| crystal | space group | method | remark | result |
|---|---|---|---|---|
| ordered Mg0.25Cd0.5Hg0.25O | R3m | HSE06 | doubtful: it includes the strain energy of another functional's geometry | ΔEf -1.2 eV atom⁻¹ |
| YSeI | Pmmn | r2SCAN+D3(BJ) | - | calculated E_gap 2.6 eV |
| IrSbTe | Pca21 | r2SCAN | - | calculated E_gap 0.7 eV |
| Ca2Rh | Fm-3m | PET-OMAD-S (machine-learned potential) | - | lowest zone-center optical phonon frequency (negative if imaginary) 133.9 cm^-1 |